First-principles data

Formula & Space group & Case & Method & Remark & Result \\
\hline
Pb$_{2}$STe(11$\bar{2}$0) surface & R$\bar{3}$m & d$_{slab}$ = 8.7 Å & HSE06 & - & computed smallest direct gap 1.710 eV \\
tetragonal AuCsCl$_{3}$ & - & Zn$_{\mathrm{Au}}$ defect (4-fold site), site fraction 1/6 & PBE & - & largest spin moment on one atom 0.393 μB \\
TlCsClBr(110) surface & P4mm & d$_{slab}$ = 6.9 Å & PBE & - & computed band gap 3.61 eV \\
FeMnV$_{2}$ & P4/mmm & Fe$_{\mathrm{Mn}}$[0] defect, periodic cell with 32 atoms & PBE & - & density of states within about 0.4 eV of the Fermi level 0.957 states/eV per atom; spin polarisation near the Fermi level 36.49 %; net spin moment of the cell 6.292 μB; largest spin moment on one atom 1.039 μB \\
NiAs & - & (11-20) film, about 7 Å thick & PBE & - & work function 4.90 eV \\
CoAs2 & P21/c & (010) surface, 8.7 Å film & PBEsol & - & surface energy 1.48 J/m² \\
Al$_{2}$MnTe$_{4}$ & Fmm2 & Ag$_{\mathrm{Mn}}$ defect, site fraction 1/4 & PBEsol & doubtful: the moment doesn't fit the electron count, so bands are partly filled on this k-mesh & net spin moment of the cell 4.916 μB; largest spin moment on one atom 4.068 μB \\
MoW$_{2}$NbSe$_{8}$ & P3m1 & I$_{\mathrm{Se}}$ defect (site 4 of 8), site fraction 1/24 & optB88-vdW & - & density of states within about 0.4 eV of the Fermi level 0.281 states/eV per atom \\
V(110) surface & Im$\bar{3}$m & d$_{slab}$ = 10.5 Å & r2SCAN & - & density of states within about 0.2 eV of the Fermi level 1.537 states/eV per atom \\
Zr$_{5}$HfN$_{6}$ & C2/m & - & PET-OMAD-S (machine-learned potential) & - & shear modulus (Hill average) 137.2 GPa; Young's modulus (Hill average) 346.7 GPa; Poisson's ratio (Hill average) 0.264; longitudinal speed of sound in a polycrystal 7.094 km/s; transverse speed of sound in a polycrystal 4.019 km/s; elastic Debye temperature 585.9 K \\
Hf3Zr2N5 & Immm & - & PBEsol & - & bulk modulus 283 GPa \\
Mo$_{2}$W$_{3}$N$_{5}$ & Cm & V$_{\mathrm{Mo}}$[0] defect (site 1 of 2), periodic cell with 30 atoms & PBEsol & - & density of states within about 0.4 eV of the Fermi level 0.440 states/eV per atom \\
In$_{3}$P$_{2}$As(11$\bar{2}$0) surface & P3m1 & d$_{slab}$ = 6.2 Å & HSE06@PBE & - & computed smallest direct gap 1.418 eV \\
Ag$_{2}$O & P4$_{2}$/nnm & Zn$_{\mathrm{Ag}}$ defect, -0.8% (001) epitaxial strain, dopant fraction 1/16 & PET-OMat-S (machine-learned potential) & doubtful: it relaxed to a cell whose proportions differ from the given one's by over 8% & substitution energy -1.03 eV \\
Zn$_{2}$MgTe$_{3}$ & - & (100) slab, film thickness ~11 Å, {110}-oriented with respect to the parent cubic axes, Se in place of the outermost Te & HSE06 & - & computed smallest direct gap 2.479 eV \\
Sb$_{4}$Se$_{3}$Te$_{3}$ & - & Bi$_{\mathrm{Te}}$ defect (site 2 of 3) in a sheet, Bi doping level: 16.7% & LDA (VWN) & doubtful: the moment doesn't fit the electron count, so bands are partly filled on this k-mesh & net spin moment of the cell 0.667 μB; largest spin moment on one atom 0.063 μB \\